With TASK on r²SCAN+rVV10 geometries, we obtain for (0001)-oriented wurtzite Al<sub>0.67</sub>Sc<sub>0.33</sub>N between short-circuited titanium-terminated TiN(111) electrodes (8 cation planes thick, ordered alloy with zigzag chains of the rarer cation, rock-salt TiN strained to fit the film, abrupt single-domain model, with W in place of the metal of the electrode's first plane at its top interface) (remark: not checked against measurements; the electrode is strained by up to 5.6%; an electrode reconstructed; such voltages were far off in lab checks, mostly with the wrong sign) a built-in bias from the top-minus-bottom electron barrier difference at zero electric displacement of -0.07 V.